First-principles data

| Formula | Symmetry | Theory | Mass density [g/cm^3] | Energy above the lowest-energy combination of other phases [meV/atom] | Atomisation energy per atom [eV/atom] | DOS(EF) [per eV per atom] |
|---|---|---|---|---|---|---|
| potassium tungsten oxide (K3W3O10) | Cmcm | DFT (r2SCAN) | 6.35 | 13 | 5.79 | 0.07 |